Calculated properties

crystal, case, theory, remark, result
interstitial H in the SiO2/Si(001) interface region, "depth of 0.6 Å in amorphous SiO2 from interface 1, 2 Si neighbor(s) in charge state +1, 1 Si neighbor(s) in charge state -1", HISS, one site in one model; its depth differs with its charge; the same calculation in HSE06 missed its lab check, "ε(+1/-1) − E_VBM, Si 1.12 eV"
interstitial O near the interfaces of HfO2 on an interfacial SiO2 layer on Si(110), "1.1 Å into the amorphous HfO2 from interface 3, the second interface of SiO2 with HfO2, bonded to 3 Hf + 1 O at charge 0, bonded to 2 Hf at charge -2", TASK, one site in one model; one charge is only metastable; its depth differs with its charge; the same calculation in HSE06 missed its lab check, "ε(0/-2) − E_VBM, Si -1.01 eV; ε(-1/-2) − E_VBM, Si -0.95 eV"
an N dangling bond (backed by two Si) with Se in place of the N near the interface of Si2N2O on Si(001), 0.4 Å into the amorphous Si2N2O from interface 1, hybrid DFT (HSE06), one site in one model; one charge is only metastable; this method missed its lab check, "ε(+1/0) − E_VBM, Si -0.20 eV"
nitrogen vacancy (V_N) in the vicinity of the Si3N4/Si(001) interface, "depth in a-Si3N4 = 3.7 Å, relative to interface 1", hybrid DFT (HSE06), one site in one model; this method missed its lab check, "ε(+1/0) − E_VBM, Si 0.60 eV; ε(0/-1) − E_VBM, Si 0.75 eV"
O-vacancy–2F complex near the interface of a Si4O5N2 overlayer on Si(001), at a depth of 0.6 Å in the Si from interface 2, HISS, one site in one model; a metastable level in HSE06; a nearby site is lower; a lower state of another sort isn't counted; the same calculation in HSE06 missed its lab check, "ε(+2/+1) − E_VBM, Si 0.20 eV"
silicon vacancy (V_Si) in the vicinity of the Si(001)-HfO2 interface, "1.6 Å into the Si from interface 2, the lower (001) face of Si against HfO2, at a site bonded to 4 Si", DFT (r2SCAN), one site in one model; one charge is only metastable; a nearby site is lower; a lower state of another sort isn't counted; the defect moves or rebonds away from this site; includes a wider rearrangement of the stack; not converged with the cell's size; the same calculation in HSE06 missed its lab check, "ε(+1/0) − E_VBM, Si 0.98 eV"